Computed values

Ga₅InAs₅Sb (P3m1); SevenNet-l3i5 (machine-learned potential); formation energy from the elements: -0.26 eV atom⁻¹
V₂CSi (R3̄m); r²SCAN; formation energy from the elements: -0.48 eV atom⁻¹
Al2NP (R-3m); PET-OMAD-S (machine-learned potential); formation energy from the elements: -0.56 eV atom⁻¹
Bi₃La₅ (P6₃/mcm); GGA-PBE; formation energy from the elements: -0.84 eV atom⁻¹
HgCuAgI₄ (P222); GGA-PBEsol; formation energy from the elements: -0.53 eV atom⁻¹
ordered InSe₀.₂₅S₀.₇₅ (P3m1); PBE+D3(BJ); formation energy from the elements: -0.55 eV atom⁻¹
Ge₃C (R3m); optB86b-vdW (remark: doubtful: it includes the strain energy of another functional's geometry); formation energy from the elements: 0.56 eV atom⁻¹
ordered MnHg₀.₅Cd₀.₅ (Fm3̄m); GGA-PBE; formation energy from the elements: 0.27 eV atom⁻¹
Hf₂PbBaS₆ (P4/mmm); GGA-PBEsol; formation energy from the elements: -1.41 eV atom⁻¹
Cu₁₉Ni₇Co₂ (P4mm); GGA-PBE; formation energy from the elements: 0.03 eV atom⁻¹
FeCrI₄ (Cm); rev-vdW-DF2; formation energy from the elements: -0.44 eV atom⁻¹
MgB2SnO6 (R-3); MACE-MPA-0 (machine-learned potential); formation energy from the elements: -2.47 eV atom⁻¹
CoCuIn2 (P4/mmm); SevenNet-l3i5 (machine-learned potential) (remark: not the ground state; doubtful: it relaxed to a cell whose proportions differ from the given one's by over 8%); formation energy from the elements: 0.12 eV atom⁻¹
VAgSe₂ (R3̄m); GGA-PBEsol (remark: not the ground state); formation energy from the elements: -0.33 eV atom⁻¹
ScAuNI (R3m); PET-MAD-S 1.6 (machine-learned potential) (remark: doubtful: it includes the strain energy of another functional's geometry); formation energy from the elements: -0.57 eV atom⁻¹
Bi₂GaAu (P3m1); GGA-PBE; formation energy from the elements: 0.13 eV atom⁻¹